Crystal & Theory & Remark & Result \\
\hline
β-In₀.₅Al₁.₅O₃/β-AlGaO₃, (001) orientation, at the in-plane lattice constant of β-Ga₂O₃ & a dielectric-dependent hybrid with spin–orbit coupling & - & CBM of β-AlGaO3 relative to β-In0.5Al1.5O3 0.080 eV; calculated Eg(β-In0.5Al1.5O3) 6.107 eV; calculated Eg(β-AlGaO₃) 6.044 eV \\
CaSn0.75Hf0.25O3/SrTi0.5Sn0.5O3, (001) orientation, at the in-plane lattice constant of CaSn0.75Hf0.25O3 & a dielectric-dependent hybrid with spin–orbit coupling & this method failed a lab check: barrier for electrons & CBM of SrTi0.5Sn0.5O3 relative to CaSn0.75Hf0.25O3 -0.056 eV \\
Al₀.₄₃₇₅In₀.₅₆₂₅As/In₀.₈₇₅Ga₀.₁₂₅As₀.₆₂₅P₀.₃₇₅, (110) orientation, at the in-plane lattice constant of InP & HSE06 with spin–orbit coupling & - & CBM of In0.875Ga0.125As0.625P0.375 relative to Al0.4375In0.5625As -0.408 eV; VBM of Al0.4375In0.5625As relative to In0.875Ga0.125As0.625P0.375 -0.137 eV; calculated Eg(In₀.₅₆₂₅Al₀.₄₃₇₅As) 1.299 eV; calculated Eg(In₀.₈₇₅Ga₀.₁₂₅As₀.₆₂₅P₀.₃₇₅) 0.754 eV \\
magnesium sulfide/Ge₀.₉₀₆₂₅Si₀.₀₉₃₇₅, (110) orientation, at the in-plane lattice constant of GaAs & HSE06 with spin–orbit coupling & this method failed a lab check: barrier for electrons & CBM of Ge0.90625Si0.09375 relative to MgS -0.497 eV \\
Al₀.₅₆₂₅Ga₀.₄₃₇₅As₀.₈₇₅Sb₀.₁₂₅/Ga₀.₃₇₅In₀.₆₂₅P, (001) orientation, at the in-plane lattice constant of In₀.₁₈₇₅Al₀.₈₁₂₅As & HSE06 with spin–orbit coupling & - & CBM of Ga0.375In0.625P relative to Al0.5625Ga0.4375As0.875Sb0.125 -0.432 eV; VBM of Al0.5625Ga0.4375As0.875Sb0.125 relative to Ga0.375In0.625P 0.348 eV; calculated Eg(Al₀.₅₆₂₅Ga₀.₄₃₇₅As₀.₈₇₅Sb₀.₁₂₅) 1.743 eV; calculated Eg(In₀.₆₂₅Ga₀.₃₇₅P) 1.659 eV \\
aluminum arsenide/In₀.₄₃₇₅Al₀.₅₆₂₅As₀.₃₇₅P₀.₆₂₅, (001) orientation, at the in-plane lattice constant of GaAs & HSE06 with spin–orbit coupling & - & CBM of In₀.₄₃₇₅Al₀.₅₆₂₅As₀.₃₇₅P₀.₆₂₅ relative to AlAs 0.082 eV; VBM of AlAs relative to In₀.₄₃₇₅Al₀.₅₆₂₅As₀.₃₇₅P₀.₆₂₅ -0.035 eV; calculated Eg(AlAs) 1.971 eV; calculated Eg(In₀.₄₃₇₅Al₀.₅₆₂₅As₀.₃₇₅P₀.₆₂₅) 2.019 eV \\
Hg₀.₃₇₅Zn₀.₆₂₅S₀.₉₃₇₅Se₀.₀₆₂₅/ZnTe₀.₅₆₂₅S₀.₄₃₇₅, (001) orientation, at the in-plane lattice constant of GaAs & HSE06 with spin–orbit coupling & - & CBM of ZnTe0.5625S0.4375 relative to Hg0.375Zn0.625S0.9375Se0.0625 1.073 eV; VBM of Hg0.375Zn0.625S0.9375Se0.0625 relative to ZnTe0.5625S0.4375 -0.881 eV; calculated Eg(Hg₀.₃₇₅Zn₀.₆₂₅S₀.₉₃₇₅Se₀.₀₆₂₅) 1.790 eV; calculated Eg(ZnS₀.₄₃₇₅Te₀.₅₆₂₅) 1.982 eV \\
magnesium sulfide/Mg₀.₈₁₂₅Cd₀.₁₈₇₅S, (001) orientation, at the in-plane lattice constant of GaAs & HSE06 with spin–orbit coupling & - & CBM of Mg0.8125Cd0.1875S relative to MgS -0.401 eV; VBM of MgS relative to Mg0.8125Cd0.1875S -0.244 eV; calculated Eg(MgS) 4.534 eV; calculated Eg(Cd₀.₁₈₇₅Mg₀.₈₁₂₅S) 3.889 eV \\
In0.5Al0.375Ga0.125P/Al0.9375Ga0.0625As on GaAs(001) & HSE06 with spin–orbit coupling & - & CBM of Al₀.₉₃₇₅Ga₀.₀₆₂₅As relative to In₀.₅Al₀.₃₇₅Ga₀.₁₂₅P -0.059 eV; VBM of In₀.₅Al₀.₃₇₅Ga₀.₁₂₅P relative to Al₀.₉₃₇₅Ga₀.₀₆₂₅As -0.173 eV; calculated Eg(In₀.₅Al₀.₃₇₅Ga₀.₁₂₅P) 2.200 eV; calculated Eg(Al₀.₉₃₇₅Ga₀.₀₆₂₅As) 1.968 eV \\
GaP₀.₁₂₅As₀.₈₇₅/Al₀.₆₂₅Ga₀.₃₇₅As₀.₆₂₅P₀.₃₇₅, (001) orientation, at the in-plane lattice constant of AlAs₀.₉₃₇₅P₀.₀₆₂₅ & HSE06 with spin–orbit coupling & - & CBM of Al0.625Ga0.375As0.625P0.375 relative to GaP0.125As0.875 0.056 eV; VBM of GaP0.125As0.875 relative to Al0.625Ga0.375As0.625P0.375 0.449 eV; calculated Eg(GaAs₀.₈₇₅P₀.₁₂₅) 1.396 eV; calculated Eg(Al₀.₆₂₅Ga₀.₃₇₅As₀.₆₂₅P₀.₃₇₅) 1.901 eV \\
Hg0.375Zn0.625S0.125Te0.875/ZnTe on GaSb(110) & HSE06 with spin–orbit coupling & - & CBM of ZnTe relative to Hg₀.₃₇₅Zn₀.₆₂₅S₀.₁₂₅Te₀.₈₇₅ 0.920 eV; VBM of Hg₀.₃₇₅Zn₀.₆₂₅S₀.₁₂₅Te₀.₈₇₅ relative to ZnTe 0.158 eV; calculated Eg(Hg₀.₃₇₅Zn₀.₆₂₅S₀.₁₂₅Te₀.₈₇₅) 0.874 eV; calculated Eg(ZnTe) 1.953 eV \\
Ge₀.₄₃₇₅Si₀.₅₆₂₅/Ge₀.₅₉₃₇₅Si₀.₄₀₆₂₅, (001) orientation, at the in-plane lattice constant of Ge & HSE06 with spin–orbit coupling & - & CBM of Ge0.59375Si0.40625 relative to Ge0.4375Si0.5625 0.151 eV; VBM of Ge0.4375Si0.5625 relative to Ge0.59375Si0.40625 -0.080 eV; calculated Eg(Si₀.₅₆₂₅Ge₀.₄₃₇₅) 0.640 eV; calculated Eg(Si₀.₄₀₆₂₅Ge₀.₅₉₃₇₅) 0.710 eV \\
indium antimonide/InSb₀.₈₇₅As₀.₁₂₅, (001) orientation, at the in-plane lattice constant of InAs₀.₂₅Sb₀.₇₅ & HSE06 with spin–orbit coupling & a layer has next to no gap & CBM of InSb0.875As0.125 relative to InSb -0.181 eV; VBM of InSb relative to InSb0.875As0.125 0.075 eV; calculated Eg(InSb) 0.106 eV; calculated Eg(InAs₀.₁₂₅Sb₀.₈₇₅) 0.000 eV \\
GaAs0.5625Sb0.4375/Al0.9375Ga0.0625As0.5Sb0.5 on InP(001) & HSE06 with spin–orbit coupling & - & CBM of Al₀.₉₃₇₅Ga₀.₀₆₂₅As₀.₅Sb₀.₅ relative to GaAs₀.₅₆₂₅Sb₀.₄₃₇₅ 0.461 eV; VBM of GaAs₀.₅₆₂₅Sb₀.₄₃₇₅ relative to Al₀.₉₃₇₅Ga₀.₀₆₂₅As₀.₅Sb₀.₅ 0.416 eV; calculated Eg(GaAs₀.₅₆₂₅Sb₀.₄₃₇₅) 0.690 eV; calculated Eg(Al₀.₉₃₇₅Ga₀.₀₆₂₅As₀.₅Sb₀.₅) 1.567 eV \\
SrHf0.5Ti0.5O3/SrZrO3 on KTaO3(001) & a dielectric-dependent hybrid with spin–orbit coupling & this method failed a lab check: barrier for electrons & CBM of SrZrO₃ relative to SrHf₀.₅Ti₀.₅O₃ 0.878 eV \\
AlSb₀.₄₃₇₅P₀.₅₆₂₅/GaP₀.₃₇₅As₀.₆₂₅, (001) orientation, at the in-plane lattice constant of GaAs & HSE06 with spin–orbit coupling & - & CBM of GaP0.375As0.625 relative to AlSb0.4375P0.5625 0.251 eV; VBM of AlSb0.4375P0.5625 relative to GaP0.375As0.625 0.121 eV; calculated Eg(AlP₀.₅₆₂₅Sb₀.₄₃₇₅) 1.234 eV; calculated Eg(GaAs₀.₆₂₅P₀.₃₇₅) 1.605 eV \\
Na0.5Ag0.5TaO3/NaTaO3 on NaTaO3(001) & a dielectric-dependent hybrid with spin–orbit coupling & this method failed a lab check: barrier for electrons & CBM of NaTaO₃ relative to Na₀.₅Ag₀.₅TaO₃ 0.136 eV \\
AlSb₀.₅₆₂₅As₀.₄₃₇₅/Zn₀.₆₂₅Cd₀.₁₂₅Mg₀.₂₅S₀.₃₁₂₅Te₀.₆₈₇₅, (110) orientation, at the in-plane lattice constant of InAs & HSE06 with spin–orbit coupling & this method failed a lab check: barrier for electrons & CBM of Zn0.625Cd0.125Mg0.25S0.3125Te0.6875 relative to AlSb0.5625As0.4375 -0.424 eV \\
magnesium sulfide/GaP₀.₀₆₂₅As₀.₉₃₇₅, (110) orientation, at the in-plane lattice constant of GaAs & HSE06 with spin–orbit coupling & this method failed a lab check: barrier for electrons & CBM of GaP0.0625As0.9375 relative to MgS -0.514 eV \\
La₀.₅Bi₀.₅Ga₀.₅Sc₀.₅O₃/potassium tantalate, (001) orientation, at the in-plane lattice constant of BaTiO₃ & a dielectric-dependent hybrid with spin–orbit coupling & this method failed a lab check: barrier for electrons & CBM of KTaO₃ relative to La₀.₅Bi₀.₅Ga₀.₅Sc₀.₅O₃ -1.012 eV \\
aluminum arsenide/GaP₀.₁₈₇₅As₀.₈₁₂₅, (001) orientation, at the in-plane lattice constant of GaP₀.₆₂₅Sb₀.₃₇₅ & HSE06 with spin–orbit coupling & - & CBM of GaP0.1875As0.8125 relative to AlAs -0.050 eV; VBM of AlAs relative to GaP0.1875As0.8125 -0.548 eV; calculated Eg(AlAs) 1.959 eV; calculated Eg(GaAs₀.₈₁₂₅P₀.₁₈₇₅) 1.361 eV \\
lead titanate/Sr₀.₅Ba₀.₅TiO₃, (001) orientation, at the in-plane lattice constant of SrTiO₃ & a dielectric-dependent hybrid with spin–orbit coupling & this method failed a lab check: barrier for electrons & CBM of Sr0.5Ba0.5TiO3 relative to PbTiO3 0.016 eV \\
KNbO3/BaSn0.75Ti0.25O3 on BaSn0.75Ti0.25O3(001) & a dielectric-dependent hybrid with spin–orbit coupling & this method failed a lab check: barrier for electrons & CBM of BaSn₀.₇₅Ti₀.₂₅O₃ relative to KNbO₃ 0.994 eV \\
calcium hafnate/Ag₀.₅K₀.₅SbO₃, (001) orientation, at the in-plane lattice constant of SrTiO₃ & a dielectric-dependent hybrid with spin–orbit coupling & this method failed a lab check: barrier for electrons & CBM of Ag0.5K0.5SbO3 relative to CaHfO3 -4.818 eV \\